Calculated properties

Compound & Case & Functional & Remark & Result \\
\hline
gaseous BH3(OH2) & name: aquatrihydridoboron & binary-encounter-Bethe (BEB) theory on G0W0 levels//ωB97X-D3(BJ) & not checked against measurements & total EI cross section (12 eV) 0.119 Å²; total EI cross section (15 eV) 0.852 Å²; total EI cross section (20 eV) 2.15 Å²; total EI cross section (30 eV) 4.08 Å²; total EI cross section (50 eV) 5.58 Å²; total EI cross section (70 eV) 5.89 Å² \\
gaseous Ca(O2CH)2 & name: bis(formato)calcium & binary-encounter-Bethe (BEB) theory on Hartree-Fock orbitals with an ωB97M-V threshold & not checked against measurements & total EI cross section (12 eV) 0.0666 Å²; total EI cross section (15 eV) 0.836 Å² \\
gaseous InCl2(OCH2CF3) & name: dichloro(2,2,2-trifluoroethoxo)indium & binary-encounter-Bethe (BEB) theory on Hartree-Fock orbitals with an ωB97M-V threshold & not checked against measurements & total EI cross section (12 eV) 0.102 Å²; total EI cross section (15 eV) 1.22 Å² \\
gaseous GeCl3(O2CH) & name: trichloro(formato)germane & binary-encounter-Bethe (BEB) theory on G0W0 levels//ωB97X-D3(BJ) & not checked against measurements & total EI cross section (12 eV) 0.0201 Å²; total EI cross section (15 eV) 1.53 Å²; total EI cross section (20 eV) 5.35 Å²; total EI cross section (30 eV) 11.0 Å²; total EI cross section (50 eV) 15.9 Å²; total EI cross section (70 eV) 17.1 Å² \\
gaseous HfCl3(OCH2CF3) & name: trichloro(2,2,2-trifluoroethoxo)hafnium & binary-encounter-Bethe (BEB) theory on G0W0 levels//ωB97X-D3(BJ) & not checked against measurements & total EI cross section (12 eV) 0.0181 Å²; total EI cross section (15 eV) 2.01 Å²; total EI cross section (20 eV) 6.54 Å²; total EI cross section (30 eV) 13.6 Å²; total EI cross section (50 eV) 20.0 Å²; total EI cross section (70 eV) 21.9 Å² \\
gaseous (CH2SiH2)2 & name: 1,3-disilacyclobutane & binary-encounter-Bethe (BEB) theory on G0W0 levels//ωB97X-D3(BJ) & not checked against measurements & total EI cross section (12 eV) 0.527 Å²; total EI cross section (15 eV) 2.40 Å²; total EI cross section (20 eV) 5.98 Å²; total EI cross section (30 eV) 10.7 Å²; total EI cross section (50 eV) 13.9 Å²; total EI cross section (70 eV) 14.1 Å² \\
gaseous GaH3(NH3) & name: amminetrihydridogallium & binary-encounter-Bethe (BEB) theory on G0W0 levels//ωB97X-D3(BJ) & not checked against measurements & total EI cross section (12 eV) 0.573 Å²; total EI cross section (15 eV) 1.64 Å²; total EI cross section (20 eV) 3.29 Å²; total EI cross section (30 eV) 5.64 Å²; total EI cross section (50 eV) 7.51 Å²; total EI cross section (70 eV) 7.87 Å² \\
gaseous AsO2H & name: hydridodioxoarsenic & binary-encounter-Bethe (BEB) theory on G0W0 levels//ωB97X-D3(BJ) & not checked against measurements & total EI cross section (12 eV) 0.000814 Å²; total EI cross section (15 eV) 0.578 Å²; total EI cross section (20 eV) 1.98 Å²; total EI cross section (30 eV) 4.10 Å²; total EI cross section (50 eV) 6.08 Å²; total EI cross section (70 eV) 6.66 Å² \\
gaseous TiCl4(SMe2) & name: tetrachloro(dimethyl sulfide)titanium & binary-encounter-Bethe (BEB) theory on G0W0 levels//ωB97X-D3(BJ) & not checked against measurements & total EI cross section (12 eV) 0.673 Å²; total EI cross section (15 eV) 4.18 Å²; total EI cross section (20 eV) 10.8 Å²; total EI cross section (30 eV) 19.7 Å²; total EI cross section (50 eV) 26.4 Å²; total EI cross section (70 eV) 27.5 Å² \\
gaseous LaCl3(NH3) & name: amminetrichlorolanthanum & binary-encounter-Bethe (BEB) theory on G0W0 levels//ωB97X-D3(BJ) & not checked against measurements & total EI cross section (12 eV) 0.736 Å²; total EI cross section (15 eV) 3.99 Å²; total EI cross section (20 eV) 8.49 Å²; total EI cross section (30 eV) 14.3 Å²; total EI cross section (50 eV) 18.8 Å²; total EI cross section (70 eV) 19.4 Å² \\
gaseous Nb(O)H(OiPr)2 & name: hydridodiisopropoxooxoniobium & binary-encounter-Bethe (BEB) theory on G0W0 levels//ωB97X-D3(BJ) & not checked against measurements & total EI cross section (12 eV) 0.459 Å²; total EI cross section (15 eV) 2.92 Å²; total EI cross section (20 eV) 8.82 Å²; total EI cross section (30 eV) 17.5 Å²; total EI cross section (50 eV) 25.0 Å²; total EI cross section (70 eV) 27.0 Å² \\
gaseous TiCl4(NCMe) & name: (acetonitrile)tetrachlorotitanium & binary-encounter-Bethe (BEB) theory on G0W0 levels//ωB97X-D3(BJ) & not checked against measurements & total EI cross section (12 eV) 0.515 Å²; total EI cross section (15 eV) 3.75 Å²; total EI cross section (20 eV) 9.40 Å²; total EI cross section (30 eV) 17.0 Å²; total EI cross section (50 eV) 23.0 Å²; total EI cross section (70 eV) 24.1 Å² \\